At the RPBE//r2SCAN+rVV10 level, the reaction N-TaCl4* + NH3 → N-TaCl3(NH2)* + HCl (co-reactant's ligand exchange; following N-H* + TaCl5 → N-TaCl4* + HCl; the grafted Ta is bonded to one N of the surface; one surface proton has also moved) on β-Si3N4(0001) with 6.0 NH2 and 6.0 NH per nm² (1.50 nm² cell) (remark: r2SCAN+rVV10 missed its lab check on barriers; the saddle may be that of another motion) shows an activation barrier (largest rise from a minimum to a saddle) of 1.10 eV and a transition-state energy (relative to the separated reactants) of 0.70 eV. At the r2SCAN+rVV10 level, the reaction AlCl3(g) + NH2* → NH(AlCl2)* + HCl(g) (exchange with a surface group; the two bonds swap partners) at a surface Al atom on otherwise H-covered AlN(0001) (H on three top atoms in four, a neighbouring Al bears H, 1.00 nm² cell) (remark: not checked against measurements; a higher saddle may lie on the way; a lower path may exist; no saddle was found; the surface rearranged as it relaxed) shows an activation barrier (from the start of the path) of 3.23 eV. According to r2SCAN+rVV10, the reaction Si2H6(g) → SiH3* + SiH3* (dissociative adsorption; SiH3 goes to the In atom and SiH3 to the Sb atom) at two bonded surface atoms (bare In and bare Sb) on InSb(110) clean surface (1.80 nm² simulation cell) (remark: this method missed its lab check on barriers) has an activation barrier (from the adsorbed state) of 1.64 eV, a transition-state energy (relative to the separated reactants) of 1.12 eV, a reverse barrier of 1.77 eV and an overall barrier (largest rise from any state to a later one) of 1.64 eV. According to ωB97M-V//r2SCAN+rVV10, the ligand transfer F* + SiCl3(CH3) → Cl* + SiFCl2(CH3), which hands Cl to a top Li atom (originally bonded to 5 F) on LiF(100) surface (in-plane supercell area: 1.18 nm2) (remark: r2SCAN+rVV10 missed its lab check on barriers; a lower path may exist) has an activation barrier (from the adsorbed state) of 0.90 eV, a transition-state energy (relative to the separated reactants) of 0.51 eV and a reverse barrier (from an intermediate) of 0.08 eV. At the r2SCAN+rVV10 level, the reaction O-H* + O-Si(SiCl3)Cl2* → (O)2Si(SiCl3)Cl* + HCl (later ligand exchange; following O-H* + Si2Cl6 → O-Si(SiCl3)Cl2* + HCl; the grafted Si is bonded to two O and one OH of the surface; SiCl3 = trichlorosilyl) on hydroxylated m-HfO2(001) with 7.6 bridging OH per nm² (computational cell spanning 1.06 nm^2) (remark: this method missed its lab check on barriers; the products lie above the transition state; the saddle covers only part of the step; the saddle may be that of another motion) shows an activation barrier of 1.29 eV. According to RPBE//r2SCAN+rVV10, the reaction SbH3(g) → SbH2* + H* (dissociative adsorption; SbH2 goes to the Ga atom and H to the Sb atom) at two bonded surface atoms (bare Ga and bare Sb) on GaSb(110) clean surface (1.58 nm² simulation cell) (remark: r2SCAN+rVV10 missed its lab check on barriers) has an activation barrier (from the adsorbed state) of 0.76 eV, a transition-state energy (relative to the separated reactants) of 0.73 eV and a reverse barrier of 0.53 eV. At the RPBE//r2SCAN+rVV10 level, the reaction O-H* + WF6 → O-WF5* + HF (first ligand exchange) on chlorinated α-Al2O3(0001) with 5.1 terminal Cl and 5.1 bridging OH per nm² (computational cell spanning 1.37 nm^2) (remark: r2SCAN+rVV10 missed its lab check on barriers; a higher saddle may lie on the way; a lower path may exist; other bonds change too) shows an activation barrier (largest rise from a minimum to a saddle) of 2.94 eV, a transition-state energy (relative to the separated reactants) of 3.79 eV, a reverse barrier (from an intermediate) of 2.39 eV and an overall barrier (largest rise from any state to a later one, desorption included) of 3.79 eV. At the HSE06-D3(BJ)//r2SCAN+rVV10 level, the ligand transfer Cl* + HCOOH → HCOO* + HCl, which hands HCOO to a top Cu atom (originally bonded to 3 Cl) on CuCl(110) surface (in-plane supercell area: 1.60 nm2) (remark: r2SCAN+rVV10 missed its lab check on barriers; a lower path may exist; the whole slab distorted, so it may not be the real surface) shows an activation barrier (from the adsorbed state) of 1.46 eV, a transition-state energy (relative to the separated reactants) of 0.97 eV and a reverse barrier (from the adsorbed products) of 0.42 eV. At the PBE0-D3(BJ) on r2SCAN+rVV10 geometries level, the reaction Na-O + NH3 → Na-NH2 + H-O of one molecule with one Na-O bond in amorphous Na2Si2O5 (at the bond with the lowest transition state found) (remark: barely checked against measurements; a learned potential made the glass; probably about 0.2 eV too low, to judge by coupled cluster on molecules; the search is unsure in glasses with a metal) shows an activation barrier (from the molecule's lowest state beside the bond) of 1.03 eV. At the RPBE//r2SCAN+rVV10 level, the reaction SiH3(NiPr2) → SiH3* + NiPr2* (dissociative adsorption) on bare monoclinic ZrO2(-111) (computational cell spanning 1.33 nm^2) (remark: r2SCAN+rVV10 missed its lab check on barriers; a barrierless path may exist) shows an activation barrier (from the adsorbed state) of 0.42 eV, a transition-state energy (relative to the separated reactants) of 1.44 eV, a reverse barrier of 0.43 eV and an overall barrier (largest rise from any state to a later one) of 1.44 eV. According to ωB97M-V//r2SCAN+rVV10, the reaction O-H* + O-Zn(OH)* → (O)2Zn* + H2O (condensation; following O-H* + ZnMe2 → O-ZnMe* + CH4 and then O-ZnMe* + H2O → O-Zn(OH)* + CH4; the grafted Zn is bonded to one O and one OH of the surface) on hydroxylated wurtzite ZnO(0001) with 5.6×10¹⁴ cm⁻² bridging OH groups (1.08 nm² simulation cell) (remark: not checked against measurements; may be largely strain; the polar slab has an unscreened field) has an activation barrier of 1.31 eV, a reverse barrier (from the adsorbed products) of 0.02 eV and an overall barrier (largest rise from any state to a later one, desorption included) of 2.08 eV. According to rev-vdW-DF2//r2SCAN+rVV10, the reaction O-H* + SnBr4 → O-SnBr3* + HBr (first ligand exchange) on hydroxylated bixbyite In2O3(111), OH_br density = 3.4 nm⁻² (br = bridging) (1.78 nm² simulation cell) (remark: r2SCAN+rVV10 missed its lab check on barriers; a lower path may exist; the saddle may be that of another motion) has an activation barrier (from an intermediate) of 1.66 eV, a transition-state energy (relative to the separated reactants) of -0.19 eV, a reverse barrier (from an intermediate) of 0.82 eV and an overall barrier (largest rise from any state to a later one, desorption included) of 2.04 eV. At the PBE0-D3(BJ) on r2SCAN+rVV10 geometries level, the reaction Si-O + NH3 → Si-NH2 + H-O of one molecule with one Si-O bond in densified amorphous SiO2 (at the bond with the lowest transition state found) (remark: barely checked against measurements; the glass is a bond-switching model; probably about 0.2 eV too low, to judge by coupled cluster on molecules) shows an activation barrier (from the molecule's lowest state beside the bond) of 0.87 eV. At the HSE06-D3(BJ)//r2SCAN+rVV10 with a ωB97M-V cluster correction level, the etch step (*Ge)2GeF2 + H2O(g) → (*Ge)GeF2(OH) + *GeH (H2O breaking the Ge-Ge back bond; once the site has reacted with 1 F2) on Ge(100)-(2×1):F with one F per dimer atom (lateral cell size: 1.28 nm²) (remark: r2SCAN+rVV10 missed its lab check on barriers) shows an activation barrier (from the adsorbed state) of 1.70 eV, a transition-state energy (relative to the separated reactants) of 0.96 eV and a reverse barrier of 0.88 eV. According to RPBE//r2SCAN+rVV10, the reaction O-H* + InMe3 → O-InMe2* + CH4 (first ligand exchange) on Si0.5Ge0.5(100), each dimer Si-OH/Ge-H, with the orientation alternating between the two sides of the row (1.22 nm² simulation cell) (remark: r2SCAN+rVV10 missed its lab check on barriers; one random arrangement of the alloy) has an activation barrier (from the adsorbed state) of 0.72 eV, a transition-state energy (relative to the separated reactants) of 0.74 eV and a reverse barrier (from the adsorbed products) of 1.57 eV. At the RPBE//r2SCAN+rVV10 level, the reaction PCl3(g) → PCl2* + Cl* (dissociative adsorption) at neighbouring atoms of two dimers in one row (bare Si and bare Si) on Si(001)-(2×1) with all other surface sites capped by H (2.36 nm² simulation cell) (remark: r2SCAN+rVV10 missed its lab check on barriers) shows an activation barrier (from the adsorbed state) of 0.08 eV, a transition-state energy (relative to the separated reactants) of -0.06 eV and a reverse barrier of 2.30 eV. At the RPBE//r2SCAN+rVV10 level, the etch step (*F)(*PH)GaF2 → the surface without it + GaF3(g) (GaF3 leaving; once the site has reacted with 3 HF) on bare GaP(110) (1.25 nm² cell) (remark: not checked against measurements; it's only for a move to another site; the saddle may be that of another motion) shows an activation barrier of 0.66 eV, a reverse barrier (from the adsorbed products) of 0.62 eV and an overall barrier (largest rise from any state to a later one, desorption included) of 1.17 eV. According to r2SCAN+rVV10, the reaction Ga (second layer) + Si (top layer) → Ga (top layer) + Si (second layer) (direct exchange between the top two layers; the two bonded atoms swap places directly, with no adatom or vacancy to help) on clean Si(001)-(2×1) under −3.0% biaxial strain (2.22 nm² simulation cell) (remark: not checked against measurements; the reference surface relaxed to a lower form) has an activation barrier of 0.99 eV. According to HSE06-D3(BJ)//r2SCAN+rVV10, the reaction CH3* + H* → CH2* + H2(g) (elimination from an adsorbed fragment; the group's H leaves with the other site's H, and its C atom bonds to that site) at two bonded surface atoms (In-CH3 and N-H) on otherwise adsorbate-free InN(10-10) surface (1.61 nm² simulation cell) (remark: not checked against measurements; other bonds change too) has an activation barrier of 3.82 eV and a reverse barrier (from an intermediate) of 2.49 eV. At the rev-vdW-DF2//r2SCAN+rVV10 level, the reaction H2O(g) → OH* + H* (dissociative adsorption) at the two atoms of one dimer (bare C and bare C) on diamond(001)-2×1 with H on all other surface sites (1.01 nm² simulation cell) (remark: r2SCAN+rVV10 missed its lab check on barriers) shows an activation barrier (from the adsorbed state) of 0.91 eV, a transition-state energy (relative to the separated reactants) of 0.60 eV and a reverse barrier of 3.42 eV. According to RPBE//r2SCAN+rVV10, the reaction SiH3* → SiH2* + H* (further dissociation; following SiH4 → SiH3* + H*; the grafted Si is bonded to three Co of the surface) on Co(0001) clean surface (0.84 nm² simulation cell) (remark: not checked against measurements) has an activation barrier of 0.04 eV and a reverse barrier of 0.13 eV. At the r2SCAN+rVV10 level, the etch step SOCl2(g) → Cl (on 1 Ga) + SOCl (on 1 As) (SOCl2 breaking its S-Cl bond) on uncovered GaAs (110) crystal face (lateral cell size: 1.35 nm²) (remark: not checked against measurements; a lower path may exist) shows an activation barrier (from the adsorbed state) of 0.10 eV, a transition-state energy (relative to the separated reactants) of -0.53 eV, a reverse barrier of 1.18 eV and an overall barrier (largest rise from any state to a later one) of 0.10 eV. According to r2SCAN+rVV10, the reaction Al(CH3)3(g) + H* → Al(CH3)2* + CH4(g) (exchange with a surface group; the two bonds swap partners) at a surface Si atom on H-covered 3C-SiC(001)(2×1) (1.52 nm² simulation cell) (remark: not checked against measurements) has an activation barrier (from the adsorbed state) of 1.28 eV, a transition-state energy (relative to the separated reactants) of 0.80 eV, a reverse barrier (from the adsorbed products) of 1.53 eV and an overall barrier (largest rise from any state to a later one, desorption included) of 1.28 eV. According to r2SCAN on r2SCAN+rVV10 geometries, the reaction Al-O + HBr → Al-Br + H-O of one molecule with one Al-O bond in Al2SiO5 (amorphous) (via the lowest-energy TS located among the bonds studied) (remark: barely checked against measurements; a learned potential made the glass; probably about 0.2 eV too low, to judge by coupled cluster on molecules; the search is unsure in glasses with a metal; the molecule may have easier ways to react) has an activation barrier (from the molecule's lowest state beside the bond) of 0.41 eV.